Calculated properties

nitrided SiO2 on the (11-20) face of 4H-SiC, Si atom (bonded to 1 H at 1.83 Å and 4 C at 1.89 to 1.94 Å; bonded to the added H; 3.8 Å into the 4H-SiC from the interface) at interstitial H (charge -1; 3.7 Å into the 4H-SiC from the interface) in a stack by HSE (remark: one small model of the interface) → intrinsic-atomic-orbital (IAO) charge of Si (ground state) 1.06 e